RPBE//rev-vdW-DF2 predicts that the reaction Ru(dmbd)(CO)2* → Ru(CO)2* + dmbd* on Al/Ru-terminated RuAl(110) (dmbd: 2,3-dimethylbutadiene) (remark: the saddle is mainly another motion than the bond's breaking) has an activation barrier relative to the adsorbed reactant of 1.52 eV.

r²SCAN gives HfSi2 (hafnium disilicide) (Cmcm, #63) (C49, cell axes c < a < b, [001] tensile loading with transverse stresses relaxed to zero) a transverse strain ε⊥ orthogonal to [100] and the load under an applied tensile strain of 1% of -0.3 %, a transverse strain ε⊥ orthogonal to [100] and the load under an applied tensile strain of 2.5% of -0.6 %, a transverse strain ε⊥ orthogonal to [100] and the load under an applied tensile strain of 5% of -1.3 %, a transverse strain ε⊥ orthogonal to [100] and the load under an applied tensile strain of 7.5% of -2.2 % and a transverse strain ε⊥ orthogonal to [100] and the load under an applied tensile strain of 10% of -2.8 %.